DFT results

Crystal	Symmetry	System	Functional	Remark	Result
monoclinic TlCl2Br	No. 8	2D slab, 1 layer	vdW-DF-cx	-	calculated E_g^dir 2.168 eV
gamma′-Co3Ta	-	arsenic dopant on a tantalum site (As(Ta)), 1 in 8	r²SCAN+SOC	-	density of electronic states g(E) within roughly 0.4 eV on either side of the Fermi level 0.830 states/eV per atom
monoclinic SnHgAg2S3Se	No. 8	phosphorus dopant on a sulfur site (P(S)) (site 1 of 2), 1 in 12	DFT (PBEsol)	doubtful	energy of substitution 1.13 eV
monoclinic Al6N3P2As	No. 6	neutral nitrogen antisite on the phosphorus site (N(P)) (site 1 of 2), 24-atom cell, from the pure elements	r²SCAN+rVV10	-	formation energy E_f -0.86 eV
(0001)-oriented hexagonal Zn3Ta surface	No. 194	20.0 Å film	DFT (PBEsol)	-	E_vac − E_F 4.30 eV
(100)-oriented orthorhombic Ti3B4 surface	No. 71	4.5 Å film	DFT (PBEsol)	-	density of electronic states g(E) within roughly 0.2 eV on either side of the Fermi level 0.705 states/eV per atom
(110)-oriented monoclinic BeCsCl3 surface	No. 12	7.0 Å film	HSE12	-	calculated E_g^dir 6.819 eV
Pt2TaMg	-	(110)-oriented film, about 12 Å thick, with Zn for the outermost Mg	HISS	-	density of electronic states g(E) within roughly 0.2 eV on either side of the Fermi level 0.463 states/eV per atom
orthorhombic Pd4Zr3SbPAs2	No. 42	-	DFT (PBEsol)	-	hole conductivity effective mass (directional harmonic mean) 0.412 m0; E_mix (ref. Zr3Pd4Sb2As2 and Zr3Pd4P2As2, both I-42m) 8.534 meV/atom
cubic NbCrSrBaO6	No. 216	-	r²SCAN-L	not the ground state	largest atomic spin magnetic moment 2.670 Bohr magnetons
(001)-oriented tetragonal W2Ti surface	No. 139	9.5 Å film	DFT (r2SCAN)	-	γ_surf 4.63 J/m²
(100)-oriented tetragonal Sn3In surface	No. 139	9.3 Å film	hybrid DFT (HSE06)	doubtful: it includes the strain energy of another functional's geometry	γ_surf 0.34 J/m²
(010)-oriented monoclinic Pt2CoFe surface	No. 8	6.7 Å film	DFT (r2SCAN)	-	magnetic moment 1.54 μB per atom
Co3Ni2AgAl15	Cm	-	SOGGA11	-	magnetic moment 0.06 μB per atom
BeY3CrS7	P63	P substituting for S (site 2 of 3), 1 in 14	r²SCAN+rVV10	not the ground state	total magnetic moment per cell 5 Bohr magnetons; largest atomic spin magnetic moment 2.757 Bohr magnetons
cubic RhFe4Cr	No. 216	-	HLE17	-	density of electronic states g(E) within roughly 0.4 eV on either side of the Fermi level 0.784 states/eV per atom; electron spin polarization in an energy window around E_F -11.69 %; largest atomic spin magnetic moment 3.727 Bohr magnetons
SnZnGe2O6	R3	-	DFT (r2SCAN)	-	unit-cell parameter a 5.236 angstrom; cell parameter along the c axis 13.27 angstrom
Pd	Fm-3m	-	hybrid DFT (HSE06)	-	density of electronic states g(E) within roughly 0.4 eV on either side of the Fermi level 1.399 states/eV per atom
ScZrRuGa	P4mm	-	DFT (PBEsol)	-	density of electronic states g(E) within roughly 0.4 eV on either side of the Fermi level 0.416 states/eV per atom
Cs5CuAs2	R-3m	-	DFT (PBEsol)	-	ΔH_f -0.31 eV per atom
(101)-oriented tetragonal AlTlPo2 surface	No. 140	10.7 Å film	HSE12	-	EA 3.56 eV
tetragonal Pb2Al2PdNi	No. 115	-	EAM (force field)	-	mean atomic volume 22.7 Å³ per atom
orthorhombic ordered Sn0.375Ge0.625	No. 25	neutral tin monovacancy (V(Sn)) (site 2 of 3), 32-atom cell, Sn-rich	SCAN+rVV10	doubtful: it includes the strain energy of another functional's geometry	formation energy E_f 1.78 eV
hexagonal Al5W	No. 182	iridium dopant on a tungsten site (Ir(W)), 1 in 8	DFT (PBEsol)	doubtful	energy of substitution -0.70 eV